Calculated properties

r2SCAN on r2SCAN+rVV10 geometries predicts that a surface Ru atom (bonded to 9 Ru, and to 2 C and Ru of the adsorbate; level with the adsorbate-free surface's top heavy atom) beside reacted tricarbonyl(1,3-cyclohexadiene)ruthenium (split into C8H8O2Ru (on Ru) and CO (on Ru)) on bare Ru(0001) (coverage 0.99 per nm²) (remark: other products may be lower) has a Bader charge on Ru in the ground state of 0.11 e and a Ru Bader charge (core-hole state, incl. hole charge) of -0.20 e.